{"compound": "MgO", "space_group": "Fm-3m", "system": "N on O's site next to Ti on Mg's site, charge +2, spin 1/2, about C2v symmetry, nucleus: Ti with 5 O at 1.98 to 2.01 Å and 1 N at 2.00 Å, part of the defect, 2.0 Å from the atom with the most spin", "method": "DD-PBE0 on HSE06 geometries", "remark": "transition-metal guests' couplings missed their lab check", "isotropic ⁴⁷Ti hyperfine coupling a [MHz]": 5.39, "axial ⁴⁷Ti hyperfine coupling b (A∥ = a + 2b) [MHz]": -0.20}
{"compound": "AlN", "system": "complex of a substitutional O impurity at the N site and a substitutional Ti impurity at the Al site, charge -1, spin 3/2, about C1 symmetry, nucleus: Ti with 3 N at 2.06 to 2.21 Å and 1 O at 2.16 Å, part of the defect and with the most spin", "method": "DD-PBE0 on HSE06 geometries", "remark": "transition-metal guests' couplings missed their lab check; much of the isotropic part may be the PAW potential's error; the orbital term is left out, and may be large", "isotropic ⁴⁷Ti hyperfine coupling a [MHz]": 8.02}
{"compound": "rutile TiO2", "space_group": "P42/mnm", "system": "substitutional Ag impurity at the Ti site, charge 0, spin 1/2, about D2h symmetry, nucleus: Ti with 6 O at 1.90 to 2.01 Å, 3.6 Å from the atom with the most spin, mean of 4 alike", "method": "PBEsol on HSE06 geometries", "remark": "hardly checked against measurements for such a metal; this charge is never the stable one", "isotropic ⁴⁷Ti hyperfine coupling a [MHz]": 0.43, "axial ⁴⁷Ti hyperfine coupling b (A∥ = a + 2b) [MHz]": -0.71}
{"compound": "beta-Si3N4", "system": "complex of a substitutional B impurity at the Si site and a substitutional Ti impurity at the Si site, charge 0, spin 1/2, about Cs symmetry, nucleus: Ti with 4 N at 1.86 to 1.96 Å, part of the defect, 1.96 Å from the atom with the most spin", "method": "DD-PBE0 on HSE06 geometries", "remark": "transition-metal guests' couplings missed their lab check", "isotropic ⁴⁷Ti hyperfine coupling a [MHz]": 6.12, "axial ⁴⁷Ti hyperfine coupling b (A∥ = a + 2b) [MHz]": -1.14}
{"compound": "beta-Ga2O3", "space_group": "C2/m", "system": "Ti on Ga's site next to interstitial O, charge 0, spin 1/2, on the Ga site with 6 O at a mean 2.00 Å, about C1 symmetry, nucleus: Ti with 7 O at 1.92 to 2.22 Å, part of the defect, 1.93 Å from the atom with the most spin", "method": "PBEsol on HSE06 geometries", "remark": "transition-metal guests' couplings missed their lab check; this charge is never the stable one", "isotropic ⁴⁷Ti hyperfine coupling a [MHz]": 4.38, "axial ⁴⁷Ti hyperfine coupling b (A∥ = a + 2b) [MHz]": -0.35}